Calculated properties

GW (G₀W₀@r2SCAN) predicts that C2H3AuClN (space group P21/m) has a calculated VBM–CBM gap of 5.7 eV.